Calculated properties

α-Al2O3 [R-3c], vacancy of Al, charge -2, spin 1/2, about C1 symmetry, nucleus: Al with 6 O at 1.91 to 1.93 Å, part of the defect, 3.76 Å from the atom with the most spin / r²SCAN on HSE06 geometries / ²⁷Al quadrupolar coupling constant: 3.52 MHz / local spin population from Voronoi analysis: 0.000 electrons